First-principles data

Compound; Symmetry; System; Functional; Remark; Result
rhombohedral Hg7Se5Te2; R3m; -; MACE-MPA-0 (machine-learned potential); -; "G_VRH 13.97 GPa; Young's modulus (Voigt–Reuss–Hill average) 37.41 GPa; elastic stiffness constant C11 63.09 GPa; elastic stiffness constant C12 29.65 GPa; elastic stiffness constant C13 24.51 GPa; elastic stiffness constant C33 65.38 GPa"
MgPd4O8; R-3m; +1.2% shear strain between [11-20] and [1-100]; HSE03+SOC; doubtful; calculated minimum direct band gap 0.889 eV
trigonal iron gallium selenide (Fe2Ga2Se5); P-3m1; -; BEEF-vdW; not the ground state; "N(E) within ~0.2 eV of EF 0.921 states/eV per atom; degree of spin polarisation around EF -69.50 %; max. atomic spin moment ms 3.272 μ_B"
orthorhombic O4SiTi; Cmmm; -; GGA-PBEsol; -; formation energy per atom -2.9 eV atom⁻¹
trigonal magnesium nitride (Mg3N2); P-3m1; +1.5% biaxial strain parallel to (11-20); BLYP; -; atomic volume 12 Å3/atom
tetragonal Cl4GeLi2; I4/mmm; with the lattice vectors of Li2GeBr4; r2SCAN+rVV10; -; "⟨dNN⟩ 2.437 angstrom; average distance from the Cl site to its 2 nearest neighbors 2.571 angstrom"
AlCTi2 MAX phase; P6_3/mmc; [0001] axis strained uniaxially by +1%; GGA-PBEsol; -; atomic volume 14 Å3/atom
tetragonal hafnium titanium palladium germanide (HfTiPd2Ge4); P4mm; with the lattice vectors of HfTiNi2Ge4; MACE-MPA-0 (machine-learned potential); -; "elastic stiffness constant C44 85.46 GPa; Poisson's ratio νH in the Hill approximation 0.327; aggregate compressional wave velocity VP 5.415 km s⁻¹; S-wave velocity of the polycrystalline material 2.743 km s⁻¹; Debye temperature (elastic) 367.0 K"
rhombohedral calcium lanthanum rhodium oxide (CaLa2RhO6); R-3; (0001) in-plane biaxial strain of -2.25%, no out-of-plane cell relaxation; HSE; -; max. atomic spin moment ms 0.735 μ_B
K2PdHg2Cl8; C2/m; -; HSE; doubtful; average electron effective mass 1.62 m_e
ScCsSe2O8; P-3m1; -; DFT-LDA; doubtful: it includes the strain energy of another functional's geometry; formation energy per atom -1.8 eV atom⁻¹
tetragonal BFe5Ge2; I4/mcm; +2% biaxial strain parallel to (100); GGA-PBEsol; -; "N(E) within ~0.4 eV of EF 0.890 states/eV per atom; degree of spin polarisation around EF -56.11 %; max. atomic spin moment ms 2.043 μ_B; ⟨σ∥⟩ (tension positive) 5.499 GPa"
CuS2O7; P-1; at 9 GPa; CHGNet 0.3.0 (machine-learned potential); -; atomic volume 11 Å3/atom
monoclinic hafnium titanium selenide (Hf2TiSe6); C2/m; -; r2SCAN+rVV10; doubtful: it includes the strain energy of another functional's geometry; formation energy per atom -1.5 eV atom⁻¹
tetragonal chromium nickel antimonide (CrNi6Sb); P4/mmm; -; MACE-MPA-0 (machine-learned potential); -; atomic volume 12 Å3/atom
triclinic tetrathiafulvalene (C6H4S4); -; at 2 GPa; r2SCAN+rVV10; -; calculated minimum direct band gap 1.646 eV